First-principles data

antiperovskite Mn3CuN (Pm-3m)
functional: r2SCAN
magnetisation μ₀M with spins free to rotate: 1.22 T
energy of the FM state above the lowest magnetic order (collinear or noncollinear): 45 meV per magnetic atom

Cu2TcCl6 (R-3)
functional: r²SCAN+rVV10
magnetisation μ₀M with spins free to rotate: 0.00 T
energy of the FM state above the lowest magnetic order (collinear or noncollinear): 19 meV per magnetic atom